DFT results

Crystal & Symmetry & Functional & Remark & Formation enthalpy [eV per atom] \\
\hline
InGaAl2Sb4 & Cm & PBE+D3(BJ) & doubtful: it includes the strain energy of another functional's geometry & -0.07 \\
Ti2TaVS8 & Cmm2 & r²SCAN & doubtful: it includes the strain energy of another functional's geometry & -1.19 \\
AlB6P7 & Fmm2 & PBE+D3(BJ) & - & 0.09 \\
Mg4Cu3O7 & R-3m & SevenNet-l3i5 (machine-learned potential) & - & -1.69 \\
CoRh & P-6m2 & GGA-PBE & - & 0.04 \\
MgPbB4C4 & P2/m & SevenNet-0 (machine-learned potential) & - & -0.02 \\
TiVGeSi3 & C2 & GGA-PBEsol & doubtful: it includes the strain energy of another functional's geometry & -0.53 \\
Ta5As6 & P63/mcm & revPBE & doubtful: it includes the strain energy of another functional's geometry & -0.13 \\